Simulation summary

YAu<sub>8</sub> (I4/mmm) by DFT-r2SCAN => states at Fermi level with spin-orbit coupling 0.35 per eV per atom
Pd<sub>5</sub>Te<sub>2</sub> (C2/c) by DFT-r2SCAN => states at Fermi level with spin-orbit coupling 0.37 per eV per atom
TiCuSn (P6<sub>3</sub>/mmc) by DFT-r2SCAN => states at Fermi level with spin-orbit coupling 0.36 per eV per atom
CoPa4O10 (I4/m) by r²SCAN+U => states at Fermi level with spin-orbit coupling 0.65 per eV per atom
Ba<sub>7</sub>Au<sub>4</sub>P (Cm) by DFT-r2SCAN => states at Fermi level with spin-orbit coupling 0.68 per eV per atom
NiZrSnSe<sub>3</sub> (Cmcm) by r²SCAN+rVV10 => states at Fermi level with spin-orbit coupling 0.11 per eV per atom
Zr2Ta3W (R-3m) by DFT-r2SCAN => states at Fermi level with spin-orbit coupling 1.35 per eV per atom, cohesive energy with spin-orbit coupling 6.88 eV/atom
Sr7Bi3O2 (I4/mmm) by r²SCAN+rVV10 => states at Fermi level with spin-orbit coupling 0.32 per eV per atom